First-principles data

AgMnF3 in Cmcm, No. 63, gap: HSE06, wavelength: 589, thickness: 500 / r2SCAN+U / computed Kane energy of the transition across the least direct gap: 0.00 eV
PtCdGa in P4/nmm, No. 129 / DFT-r2SCAN / density: 10.74 g/cm³ / cohesive energy: 3.70 eV/atom / states at Fermi level: 0.364 per eV per atom